{"formula": "Zr3Si (100) surface", "sg": "P42/n", "case": "terminated by Zr over Si and Zr", "xc": "r²SCAN", "vacuum work function [eV]": 3.49}
{"formula": "VNbCu6Te8", "sg": "P-42m", "case": "hydrogen interstitial (H_i)", "xc": "r²SCAN+rVV10 with HSE06 band edges", "(+1/0) level relative to the valence band maximum [eV]": 0.49, "donor ionization energy (+1/0) [eV]": 0.86, "acceptor ionization energy (0/-1) [eV]": 0.78, "(0/-1) level's depth below the conduction band minimum [eV]": 0.57}
{"formula": "In5Bi3S12", "sg": "C2/m", "case": "bismuth antisite on the indium site (Bi_In), 2c site at fractional coordinates (0, 0, 0.5), growth optimized for forming this defect", "xc": "r²SCAN with HSE06 band edges", "remark": "further charges may be stable", "formation energy (charge 0, Fermi level at VBM) [eV]": 0.25}
{"formula": "FeZnF4 (110) surface", "sg": "Cmmm", "case": "terminated by F over Zn, from the bulk band edges", "xc": "r²SCAN+U", "ionization potential [eV]": 6.19}
{"formula": "AuRuY2", "sg": "P4/mmm", "case": "neutral missing yttrium atom (v_Y), Y-rich conditions", "xc": "r²SCAN", "defect formation energy [eV]": 2.99}
{"formula": "V2Ca2O7", "sg": "C2/m", "case": "lanthanum substituting for calcium (La_Ca)", "xc": "HSE", "remark": "further charges may be stable", "(+1/0) level relative to the valence band maximum [eV]": 3.70, "donor ionization energy (+1/0) [eV]": 1.08}
{"formula": "SnHgCu2Te2Se2 (110) surface", "sg": "C2", "case": "terminated by a half-occupied layer of Se over Cu, Se and Sn", "xc": "r²SCAN+rVV10", "vacuum work function [eV]": 5.44}
{"formula": "HgCu2GeSeS3", "sg": "Cm", "case": "lithium substituting for mercury (Li_Hg), growth conditions giving the lowest defect formation energy", "xc": "r²SCAN with HSE06 band edges", "formation energy (charge 0, Fermi level at VBM) [eV]": 0.65, "formation energy (charge -1, Fermi level at VBM) [eV]": 0.69}
{"formula": "B2 NiMn", "case": "dilute Si solute", "xc": "r²SCAN", "remark": "it replaces Mn", "ΔH_soln (at solute saturation) [eV]": 0.74, "volume change of the host lattice [Å³ per solute atom]": -3.6}
{"formula": "Cu2AgAsS4", "sg": "I-42m", "case": "silver antisite on the copper site (Ag_Cu), growth conditions giving the lowest defect formation energy", "xc": "r²SCAN with HSE06 band edges", "formation energy (charge 0, Fermi level at VBM) [eV]": 0.04}
{"formula": "monoclinic ZrO2", "sg": "P21/c", "case": "nitrogen–aluminum complex (N_O–Al_Zr)", "xc": "HSE", "remark": "the host may rearrange around Al_Zr–N_O(0)", "metastable (+1/0) level relative to the valence band maximum [eV]": 2.16, "metastable donor ionization energy (+1/0) [eV]": 3.05, "metastable acceptor ionization energy (0/-1) [eV]": 2.81, "metastable (0/-1) level's depth below the conduction band minimum [eV]": 2.40}
{"formula": "β-ZrBaF6", "case": "fluorine self-interstitial (F_i)", "xc": "r²SCAN with HSE06 band edges", "(+1/0) level relative to the valence band maximum [eV]": 1.21, "donor ionization energy (+1/0) [eV]": 7.50, "acceptor ionization energy (0/-1) [eV]": 2.42, "(0/-1) level's depth below the conduction band minimum [eV]": 6.30}
{"formula": "Co0.5Fe0.5Sn2", "sg": "I4/mcm", "case": "random alloy", "xc": "r²SCAN", "energy of mixing [meV/atom]": 13.6, "regular-solution coefficient of the mixing energy [eV per shared site]": 0.163, "mass per unit volume [g cm⁻³]": 8.69, "departure of the cell volume from Vegard's law (positive if larger) [%]": 0.5}
{"formula": "Al8SiO14", "sg": "Pmc21", "case": "neutral missing aluminum atom (v_Al), 2a site (0, 0.06, 0.13), Al-rich conditions", "xc": "r²SCAN", "E_f (unrelaxed) [eV]": 12.75, "net magnetic moment change Δμ [Bohr magnetons]": 1}
{"formula": "hexagonal Rb3Sb", "sg": "P63/mmc", "case": "Sb vacancy, in the growth that favours it most", "xc": "r²SCAN+rVV10 with HSE06 band edges", "remark": "further charges may be stable", "formation energy (charge +2, Fermi level at VBM) [eV]": -0.42, "formation energy (charge +1, Fermi level at VBM) [eV]": -0.21, "formation energy (charge 0, Fermi level at VBM) [eV]": 0.42}
{"formula": "SnPtS (120) surface", "sg": "Pca21", "case": "terminated by Pt over Sn2S2, from the bulk band edges", "xc": "HSE", "conduction band minimum below the vacuum level [eV]": 4.53}